| compound | case | functional | remark | vertical CTL (-1 → 0) referenced to the VBM of a-InGa3Zn2O8 [eV] | E_rel (q: -1 → 0, after the vertical transition) [eV] | ΔQ (0/-1) [amu^½ Å] |
|---|---|---|---|---|---|---|
| Fe substituting for Ga near the a-Al2O3/a-InGa3Zn2O8 interface | a-InGa3Zn2O8 side, 0.4 Å from interface 1, site with 4 O nearest neighbors | DFT-HSE06 | one site in one model; one charge is only metastable; the glass itself may hold the carrier; includes rebonding | 1.81 | 1.44 | 4.8 |